First-principles data

With HSE06, we obtain for Cs2NbSbW2O12 (space group C2/m) a theoretical band gap of 4.27 eV.

With LDA, we obtain for SrFe2As2 (101) (space group I4/mmm) (thickness t = 7.5 Å) a net magnetic moment of 0.60 μB/atom.